First-principles data

compound  symmetry  theory  remark  result
IrYb3C4  C2/m  r²SCAN+rVV10  the magnetic order is undecided  maximum local magnetic moment 0.31 μ_B; saturation magnetization 0.00 T; magnitude of the spin polarization at the Fermi level 0.00 %; energy advantage of parallel spin alignment over the best alternative arrangement 0.0 meV per magnetic atom
Ga8In9Cu18GdO36  P-3m1  r²SCANh  the magnetic order is undecided  maximum local magnetic moment 6.87 μ_B; saturation magnetization 0.09 T
Ga2CuSi4O12  P21  r²SCAN+U+rVV10  the magnetic order is undecided  maximum local magnetic moment 0.70 μ_B; saturation magnetization 0.05 T; energy advantage of parallel spin alignment over the best alternative arrangement 0.0 meV per magnetic atom
Cs2NaGdH2F4  P-3m1  HSE06  the magnetic order is undecided  maximum local magnetic moment 6.86 μ_B; saturation magnetization 0.41 T; energy advantage of parallel spin alignment over the best alternative arrangement 0.0 meV per magnetic atom